Computed values

BN in F-43m, cubic, Si_B-V_B complex, charge +1, spin 3/2, about Cs symmetry, nucleus: Si with 4 N at 1.65 to 1.71 Å, part of the defect, 4.03 Å from the atom with the most spin by HSE06 (remark: the isotropic part lacks core polarization) => principal ²⁹Si hyperfine value (smallest in size) 3.10 MHz, principal ²⁹Si hyperfine value (middle in size) 4.05 MHz, principal ²⁹Si hyperfine value (largest in size) 4.21 MHz
sinoite (Si2N2O), Al_Si-B_Si complex, charge -1, spin 1/2, about C1 symmetry, nucleus: Si with 1 O at 1.61 Å and 3 N at 1.74 Å, 4.0 Å from the atom with the most spin by HSE06 (remark: the isotropic part lacks core polarization) => principal ²⁹Si hyperfine value (smallest in size) -3.98 MHz, principal ²⁹Si hyperfine value (middle in size) -4.09 MHz, principal ²⁹Si hyperfine value (largest in size) -6.86 MHz
4H-SiC in P63mc, Sc on Si's site next to interstitial O, 4H polytype, charge 0, spin 1/2, on the quasi-cubic site of Si, about Cs symmetry, nucleus: Si with 4 C at 1.83 to 1.88 Å, 1.83 Å from the atom with the most spin, mean of 2 alike by HSE06 (remark: the isotropic part lacks core polarization) => principal ²⁹Si hyperfine value (smallest in size) 26.4 MHz, principal ²⁹Si hyperfine value (middle in size) 28.0 MHz, principal ²⁹Si hyperfine value (largest in size) 29.5 MHz
diamond cubic Si in Fd-3m, cubic, point defect Cu_i, charge 0, spin 1/2, about Td symmetry, nucleus: Si with 4 Si at 2.36 to 2.39 Å and 1 Cu at 2.71 Å, 2.71 Å from the atom with the most spin, mean of 6 alike by HSE06 (remark: probably depends on the cell's size; the isotropic part lacks core polarization) => principal ²⁹Si hyperfine value (smallest in size) -21.0 MHz, principal ²⁹Si hyperfine value (middle in size) -21.5 MHz, principal ²⁹Si hyperfine value (largest in size) -22.1 MHz